Within PBE, F$_6$FeLiRb$_2$(11-20) (P-3m1) (12.1 Å film) is found to have an ionization potential (IP) of 5.79 eV.

Within LAK, monoclinic HfO$_2$(001) (5.2 Å film) is found to have an ionization potential (IP) of 7.56 eV.

CdHgS$_2$(11-20) (R3m) (4.1 Å film) was studied in PBEsol, where its ionization potential (IP) equals 5.71 eV.

A Cr$_{\mathrm{W}}$ center in a sheet of SSeW (14.3% Cr) was studied in PBE (remark: doubtful), where its ionization potential (IP) equals 4.98 eV.

A substitutional Pb impurity at the Ga site in a sheet of ordered Al₀.₅Ga₀.₅Cl₃ (1-in-4 replacement) was studied in PBEsol, where its ionization potential (IP) equals 6.68 eV.

Measurements on CdTe (F-43m) find an ionisation energy of 5.7 eV. wurtzite CdTe(10-10) (P6$_3$mc) (15.9 Å film) was studied in PBEsol, where its ionization potential (IP) equals 5.25 eV.

SSeZn$_2$(10-10) (P6$_3$mc) (10.3 Å film) was studied in PBE+D3, where its ionization potential (IP) equals 5.61 eV.

CaCd$_2$P$_2$(11-20) (P-3m1) (4.3 Å film) was studied in PBE, where its ionization potential (IP) equals 4.65 eV.

Within r2SCAN, the (11-20) surface of InGaBAs3 (P3m1) (5.9 Å film) is found to have an ionization potential (IP) of 5.02 eV.

Within PBE, O$_4$TiZr(001) (P2$_1$) (10.3 Å film) is found to have an ionization potential (IP) of 4.29 eV.

The (11-20) surface of PtSeTe (P3m1) (3.9 Å film) was studied in PBEsol, where its ionization potential (IP) equals 4.21 eV.

Within PBE, GeSiSn$_2$(11-20) (P3m1) (6.4 Å film, hydrogen-capped) is found to have an ionization potential (IP) of 5.00 eV.

Within PBEsol, AlGa$_2$InP$_4$(010) (Cm) (9.8 Å film) is found to have an ionization potential (IP) of 5.45 eV.

Within HSE06@PBE, Ga$_2$S$_3$(11-20) (R-3) (6.2 Å film) (remark: doubtful: the cells may differ in a second way, such as a distortion that only some of them made, so their differences needn't come from the stated change) is found to have an ionization potential (IP) of 7.15 eV.

Within PBEsol, Pb$_5$S$_3$SeTe(11-20) (R3m) (4.3 Å film) is found to have an ionization potential (IP) of 4.78 eV.

A 2D slab of BiSSe$_2$Y (R3m) (1 layer) was studied in LDA (remark: doubtful), where its ionization potential (IP) equals 5.80 eV.

Within LDA, Hg$_2$SSe(10-10) (P6$_3$mc) (7.5 Å film) is found to have an ionization potential (IP) of 5.71 eV.

Within PBE, the (010) surface of TiGeO4 (Cmmm) (12.9 Å film) is found to have an ionization potential (IP) of 7.76 eV.

Within HSE06@PBE, HfMgN$_2$(110) (I-42d) (5.1 Å film) is found to have an ionization potential (IP) of 4.61 eV.

O$_2$Zr(100) (P4$_2$/nmc) (9.0 Å film) was studied in HSE06@PBE, where its ionization potential (IP) equals 6.27 eV.

The (010) surface of MgCd3S4 (P21/m) (3.8 Å film) was studied in r2SCAN, where its ionization potential (IP) equals 5.66 eV.

Within r2SCAN+rVV10, a 2D slab of PtS$_3$Se$_3$Sn$_2$ (Cm) (1 layer) (remark: doubtful) is found to have an ionization potential (IP) of 5.94 eV.

Within LDA, the (010) surface of TlBS3 (P21/c) (5.9 Å film) is found to have an ionization potential (IP) of 4.91 eV.

Within HSE06@PBE, a sheet of Bi2Te2Se (R-3m) (1 layer) is found to have an ionization potential (IP) of 5.65 eV.